Computed values

According to PET-MAD, harmonic, on a structure that the potential relaxed and DFT didn't, CuPt4Sb3 [R-3m] has a frequency of the softest zone-centre optic mode with a machine-learning interatomic potential (negative when imaginary) of 4 cm⁻¹, a MLIP highest zone-center phonon frequency without the non-analytical correction of 222 cm⁻¹, a lowest vibrational wavenumber among modes that double the unit cell (machine-learned force field, negative when imaginary) of -42 cm⁻¹, a largest imaginary phonon frequency from a machine-learning potential (given as negative, 0 if none) of -42 cm⁻¹ and an upper limit of the phonon spectrum predicted by an ML potential of 238 cm⁻¹.